Compound, Symmetry, Theory, Coefficient of linear thermal expansion parallel to c at room temperature from DFT with the r2SCAN functional [ppm/K]
Sc₃MgRu₂, P4/mmm, "r2SCAN, quasi-harmonic to first order", 15.0
lanthanum monosilicate (La₂SiO₅), P2₁/c, "r2SCAN, quasi-harmonic to first order", 9.5
ScAlGe, Cmcm, "r2SCAN, quasi-harmonic to first order", 12.2